DFT results

crystal  symmetry  theory  result
SrMg<sub>3</sub>Ga<sub>2</sub>  Immm  r²SCAN  unscreened plasma energy of free electrons 3.66 eV; least unscreened plasma energy over polarisations 2.82 eV; lowest plasmon 11.77 eV; plasmonic quality −ε1/ε2 at 633 nm 0.07; sunlight absorbed by an opaque piece 40 %; daylight through a 10 nm film 17 %
Zr5C4N  Immm  r²SCAN  unscreened plasma energy of free electrons 4.26 eV; least unscreened plasma energy over polarisations 3.71 eV; lowest plasmon 16.00 eV; sunlight absorbed by an opaque piece 57 %; daylight through a 10 nm film 37 %; width of hyperbolic range 0.00 eV
KLi<sub>4</sub>Pd<sub>3</sub>F<sub>12</sub>  Im-3  r²SCAN  unscreened plasma energy of free electrons 0.45 eV; lowest plasmon 0.35 eV; interband onset 0.75 eV; width of clear window above plasmon 0.41 eV; sunlight absorbed by an opaque piece 93 %; daylight through a 10 nm film 97 %
Zr2MnIr  P4/mmm  r²SCAN  unscreened plasma energy of free electrons 5.32 eV; least unscreened plasma energy over polarisations 5.20 eV; lowest plasmon 14.15 eV; plasmonic quality −ε1/ε2 at 633 nm 0.19; sunlight absorbed by an opaque piece 41 %; daylight through a 10 nm film 27 %
Ca<sub>5</sub>Mg  Cmmm  r²SCAN  unscreened plasma energy of free electrons 3.83 eV; least unscreened plasma energy over polarisations 3.60 eV; lowest plasmon 4.36 eV; width of clear window above plasmon 0.00 eV; plasmonic quality −ε1/ε2 at 633 nm 2.1; sunlight absorbed by an opaque piece 24 %
CaAgSi<sub>2</sub>  Cmcm  r²SCAN  unscreened plasma energy of free electrons 4.20 eV; least unscreened plasma energy over polarisations 3.16 eV; lowest plasmon 14.57 eV; sunlight absorbed by an opaque piece 46 %; daylight through a 10 nm film 36 %; width of hyperbolic range 0.00 eV
Ca<sub>2</sub>YMgS<sub>4</sub>  P2/m  r²SCAN  unscreened plasma energy of free electrons 3.52 eV; least unscreened plasma energy over polarisations 3.17 eV; lowest plasmon 1.69 eV; width of clear window above plasmon 2.48 eV; sunlight absorbed by an opaque piece 68 %; daylight through a 10 nm film 92 %
niobium digermanide (NbGe<sub>2</sub>)  Fddd  r²SCAN  unscreened plasma energy of free electrons 3.70 eV; least unscreened plasma energy over polarisations 2.75 eV; lowest plasmon 19.23 eV; sunlight absorbed by an opaque piece 45 %; daylight through a 10 nm film 16 %; width of hyperbolic range 0.00 eV
MnCo<sub>2</sub>Zn  P4/mmm  r²SCAN  unscreened plasma energy of free electrons 3.39 eV; least unscreened plasma energy over polarisations 1.87 eV; lowest plasmon 14.00 eV; sunlight absorbed by an opaque piece 43 %; daylight through a 10 nm film 20 %; width of hyperbolic range 0.00 eV
CaTaIr  P4/nmm  r²SCAN  unscreened plasma energy of free electrons 3.93 eV; least unscreened plasma energy over polarisations 1.95 eV; lowest plasmon 13.60 eV; sunlight absorbed by an opaque piece 55 %; daylight through a 10 nm film 33 %; width of hyperbolic range 0.00 eV
Ag<sub>6</sub>GaAl  P4/mmm  r²SCAN  unscreened plasma energy of free electrons 7.97 eV; least unscreened plasma energy over polarisations 7.85 eV; plasmonic quality −ε1/ε2 at 633 nm 2.5; sunlight absorbed by an opaque piece 17 %; daylight through a 10 nm film 38 %; width of hyperbolic range 0.00 eV
Zr6Bi2Te  Amm2  r²SCAN  unscreened plasma energy of free electrons 2.27 eV; least unscreened plasma energy over polarisations 2.20 eV; lowest plasmon 17.05 eV; plasmonic quality −ε1/ε2 at 633 nm 0.04; sunlight absorbed by an opaque piece 44 %; daylight through a 10 nm film 23 %
LaIr2GaSi  P4/nmm  r²SCAN  unscreened plasma energy of free electrons 4.11 eV; least unscreened plasma energy over polarisations 3.28 eV; lowest plasmon 16.15 eV; sunlight absorbed by an opaque piece 46 %; daylight through a 10 nm film 25 %; width of hyperbolic range 0.00 eV
Ti<sub>3</sub>AuCN  P-3m1  r²SCAN  unscreened plasma energy of free electrons 2.13 eV; least unscreened plasma energy over polarisations 1.74 eV; lowest plasmon 12.15 eV; plasmonic quality −ε1/ε2 at 633 nm 0.10; sunlight absorbed by an opaque piece 40 %; daylight through a 10 nm film 25 %
Li<sub>3</sub>Pt<sub>2</sub>Ge<sub>2</sub>  R-3m  r²SCAN  unscreened plasma energy of free electrons 6.26 eV; least unscreened plasma energy over polarisations 3.47 eV; lowest plasmon 16.29 eV; plasmonic quality −ε1/ε2 at 633 nm 0.52; sunlight absorbed by an opaque piece 37 %; daylight through a 10 nm film 39 %
Zr<sub>3</sub>SnS  Pnma  r²SCAN  unscreened plasma energy of free electrons 2.13 eV; least unscreened plasma energy over polarisations 1.89 eV; lowest plasmon 17.64 eV; plasmonic quality −ε1/ε2 at 633 nm 0.02; sunlight absorbed by an opaque piece 44 %; daylight through a 10 nm film 26 %
LaRh3Sn2  P6/mmm  r²SCAN  unscreened plasma energy of free electrons 4.27 eV; least unscreened plasma energy over polarisations 2.37 eV; lowest plasmon 13.75 eV; plasmonic quality −ε1/ε2 at 633 nm 0.50; sunlight absorbed by an opaque piece 41 %; daylight through a 10 nm film 35 %
Sr2Au2In3  C2/m  r²SCAN  unscreened plasma energy of free electrons 4.44 eV; least unscreened plasma energy over polarisations 3.33 eV; lowest plasmon 10.56 eV; plasmonic quality −ε1/ε2 at 633 nm 0.64; sunlight absorbed by an opaque piece 33 %; daylight through a 10 nm film 29 %
Ca2HgSb  Amm2  r2SCAN+rVV10  unscreened plasma energy of free electrons 2.75 eV; least unscreened plasma energy over polarisations 1.11 eV; lowest plasmon 1.44 eV; width of clear window above plasmon 0.00 eV; sunlight absorbed by an opaque piece 56 %; daylight through a 10 nm film 24 %
La<sub>2</sub>RuIr<sub>3</sub>Sb<sub>4</sub>  P-4m2  r²SCAN  unscreened plasma energy of free electrons 3.23 eV; least unscreened plasma energy over polarisations 2.18 eV; lowest plasmon 16.20 eV; sunlight absorbed by an opaque piece 51 %; daylight through a 10 nm film 28 %; width of hyperbolic range 0.00 eV
HoWC2  Pnma  r²SCAN  unscreened plasma energy of free electrons 3.31 eV; least unscreened plasma energy over polarisations 2.52 eV; lowest plasmon 17.27 eV; sunlight absorbed by an opaque piece 50 %; daylight through a 10 nm film 26 %; width of hyperbolic range 0.00 eV
YPt2In  P21/m  r²SCAN  unscreened plasma energy of free electrons 4.57 eV; least unscreened plasma energy over polarisations 3.08 eV; lowest plasmon 12.53 eV; plasmonic quality −ε1/ε2 at 633 nm 0.18; sunlight absorbed by an opaque piece 37 %; daylight through a 10 nm film 25 %
Y<sub>2</sub>Cu<sub>2</sub>Ag  P4/mbm  r²SCAN  unscreened plasma energy of free electrons 4.18 eV; lowest plasmon 11.84 eV; plasmonic quality −ε1/ε2 at 633 nm 0.83; sunlight absorbed by an opaque piece 36 %; daylight through a 10 nm film 46 %; width of hyperbolic range 0.00 eV
Sc<sub>5</sub>Hf<sub>2</sub>Zr<sub>4</sub>  C2/m  r²SCAN  unscreened plasma energy of free electrons 2.83 eV; least unscreened plasma energy over polarisations 2.35 eV; lowest plasmon 6.95 eV; sunlight absorbed by an opaque piece 43 %; daylight through a 10 nm film 22 %; width of hyperbolic range 0.00 eV